- WMoN in I41md, +2% axial strain in the [110] direction: PET-MAD-S 1.6 (machine-learned potential) cell volume per atom 12.1 Å3/atom
- Pb2HfSnO6 in C2/m: LDA average electron effective mass 0.31 m_0
- HfTa3Si4 in Pmm2: PBE density of states N(E) averaged over approximately E_F ± 0.2 eV 0.459 states/eV per atom
- CdFeOS in R3m: LDA density of states N(E) averaged over approximately E_F ± 0.2 eV 0.655 states/eV per atom, average band velocity magnitude at E_F 1.806 10⁵ m/s, near-E_F spin polarization -60.51 %, max. atomic spin moment m_s 3.427 μ_B
- Li2VSe2 in P-4m2, P-4m2 atomic arrangement with 67% mixed pairs: PBE density of states N(E) averaged over approximately E_F ± 0.4 eV 0.415 states/eV per atom, near-E_F spin polarization 89.45 %, max. atomic spin moment m_s 2.382 μ_B
- GeSb2STe3, nanosheet, uniaxially strained by +0.8% along a shortest lattice vector: PBEsol (remark: doubtful) ionisation energy 4.46 eV
- KLaRu2O6 in P4/mmm, [110]–[001] shear strain: +1.2%: AM05 density of states N(E) averaged over approximately E_F ± 0.2 eV 0.702 states/eV per atom
- CuPt-ordered InGaSb2 in R3m: PBE+D3(BJ) cell volume per atom 32.3 Å3/atom
- Zn4Se2STe in Pm, under biaxial strain of +1.5% in the (010) plane: Stillinger-Weber (force field) energy relative to the unstrained structure 4.378 meV atom⁻¹, average in-plane stress (tensile positive) 1.954 GPa
- Ti2InN in P63/mmc, at 9 GPa: PW91 density of states N(E) averaged over approximately E_F ± 0.2 eV 0.484 states/eV per atom
- Cs2LiLaF6 in Fm-3m: SevenNet-0 (machine-learned potential) lowest zone-center optical phonon frequency (negative if imaginary) 65.21 1/cm
- SnGeSi in C2/m: LDA (remark: doubtful) density of states N(E) averaged over approximately E_F ± 0.2 eV 0.032 states/eV per atom
- GeSc2SeTe3 in Imm2, +0.8% uniaxial strain along [010]: PET-OMat-S (machine-learned potential) cell volume per atom 28.6 Å3/atom
- Mo4AlS8 in F-43m: PBE (remark: doubtful: the average over energy may be far from the value at the Fermi level itself, and can even change the other way) density of states N(E) averaged over approximately E_F ± 0.4 eV 0.372 states/eV per atom
- InGa2Al2P5 in Cm: r2SCAN average distance from the P site to its 4 nearest neighbors 2.404 Å
- CaF2-type CoSi2, +1% axial strain in the [111] direction: PBE a-axis lattice constant 5.366 Å, ρ_calc 4.949 g/cm^3, mean nearest-neighbor separation 2.321 Å, shortest center-to-vertex distance in the Co coordination polyhedron 2.321 Å, longest center-to-vertex distance in the Co coordination polyhedron 2.331 Å, average Poisson strain -0.282 %; vs experiment: unstrained CoSi2 (CaF2 type (C1), Fm-3m): a = 5.367 Å (X-ray diffraction); unstrained CoSi2 (fluorite, Fm-3m): density = 4.94 g/cm³ (pycnometry)
- Pb2MgS2Se in P-3m1, +2% biaxial strain in the (0001) plane: PBE0 calculated E_g 1.67 eV
- EuNd3Co3Ge8 in Pmm2: PBE+U (remark: 4f levels left out) calculated band gap on the k-point mesh, which may exceed the true gap (0 if below 0.1 eV) 0.00 eV
- Pb4Te3Se in R3m: HSE06 calculated E_g 0.62 eV
- Ta3TiP4 in Pm-3m: rSCAN cell volume per atom 15.9 Å3/atom
- Pb2ZrTiO6 in P4/mmm: PBEsol C13 106.2 GPa, C33 316.5 GPa, C44 78.00 GPa, Hill-averaged Poisson ratio 0.286, longitudinal sound velocity v_l (polycrystalline) 6.021 km/s, aggregate shear-wave velocity V_S 3.296 km/s
- B2 AlPd in Pm-3m, -0.8% uniaxial strain along [110]: PET-OMAD-S (machine-learned potential) cell volume per atom 14.0 Å3/atom
- eitelite Na2MgC2O6, under 7.5 GPa: PBEsol average high-frequency dielectric constant 2.587, long-wavelength refractive index n_∞ averaged over polarisation directions 1.608, linear birefringence (e-ray index minus o-ray index) -0.167; vs experiment: Na2MgC2O6 (eitelite, R-3) at ambient pressure: refractive index = 1.45 (at 589 nm, along c)
- ErPt2Si2 in I4/mmm: r²SCAN+D3(BJ)-ATM (remark: doubtful: it includes the strain energy of another functional's geometry) formation energy from the elements -1.11 eV atom⁻¹